Calculated properties

At the TASK level, substitutional C on the Si site near the SiO2/4H-SiC(11-20) interface (0.9 Å into the 4H-SiC from interface 1) (remark: one site in one model; the same calculation in HSE06 missed its lab check) shows a transition level above valence band of 4H-SiC (0/-1) of 2.62 eV.